First-principles data

orthorhombic CoNi3B2 (cobalt nickel boride) (Fmm2) by DFT-PBE -> DOS near E_F (about ±0.2 eV) 0.726 states/eV per atom, spin polarisation of the electronic states near the Fermi level -15.76 %, maximum local spin moment 0.702 Bohr magnetons
GeSiO4 (P21), at 12 GPa by DFT-r2SCAN -> average electron effective mass 0.46 mₑ
gamma-Ni by WC -> total magnetic moment per atom 0.64 μB per atom [measured: saturation moment per atom 0.6 μB (bulk value)]
orthorhombic EuCo5As3 (europium cobalt arsenide) (Cmcm) by PBE+U -> calculated gap between occupied and unoccupied bands at the sampled k-points (may overestimate the band gap, reported as 0 below 0.1 eV) 0.00 eV
monoclinic CaMgZn4As4 (calcium magnesium zinc arsenide) (P2/m), biaxially strained by -3.6% in the (001) plane, cell otherwise fixed by PET-OMAD-S (machine-learned potential) (remark: without LO-TO splitting) -> highest phonon wavenumber at q = 0 (without LO–TO splitting) 266 cm⁻¹
C3Si (P3m1), +3.6% shear strain between [0001] and [1-100] by DFT-PBEsol (remark: without LO-TO splitting) -> highest phonon wavenumber at q = 0 (without LO–TO splitting) 1104 cm⁻¹
CuAl7 (Pmmm) by MACE-MPA-0 (machine-learned potential) -> E_form -0.02 eV atom⁻¹
tetragonal ordered In0.5Ga0.5Se (P4/mmm) by DFT-PBE -> DOS near E_F (about ±0.2 eV) 0.424 states/eV per atom
CdZnGa4O8 (C2/m), +1% biaxial strain in the (001) plane by SevenNet-0 (machine-learned potential) -> average volume per atom 11.4 A^3/atom
monoclinic Pd3Sn2Sb2 (palladium tin antimonide) (Cm) by DFT-PBEsol -> average volume per atom 20.6 A^3/atom
PbHgSe2 (lead mercury selenide), 2D form, biaxially strained in plane by +1.5% by HSE03 -> calculated minimum vertical band gap 0.766 eV
cubic CuInIr4O8 (copper indium iridium oxide) (F-43m), -1.2% [110] uniaxial strain by MACE-MPA-0 (machine-learned potential) -> average volume per atom 12.4 A^3/atom